Simulation summary

Ruddlesden-Popper barium orthostannate, ion: O, by: vacancy, directions: 1
functional: a learned potential (on structures that it relaxed and DFT didn't)
O vacancy migration barrier along the lowest-energy path (machine-learning potential): 0.52 eV

MgMnO3 (space group R-3), ion: O, by: vacancy, directions: 1
functional: a learned potential (on structures that it relaxed and DFT didn't)
O vacancy migration barrier along the lowest-energy path (machine-learning potential): 1.32 eV

Li2FeScO4 (space group I-4m2, tetragonal), ion: O, by: vacancy, directions: 1
functional: a learned potential (on structures that it relaxed and DFT didn't)
O vacancy migration barrier along the lowest-energy path (machine-learning potential): 1.17 eV

Sc6WO12 (space group R-3, rhombohedral), ion: O, by: vacancy, directions: 1
functional: a learned potential (on structures that it relaxed and DFT didn't)
O vacancy migration barrier along the lowest-energy path (machine-learning potential): 1.09 eV

Ba2Hf7O16 (space group R-3, rhombohedral), ion: O, by: vacancy, directions: 1
functional: a learned potential (on structures that it relaxed and DFT didn't)
O vacancy migration barrier along the lowest-energy path (machine-learning potential): 2.06 eV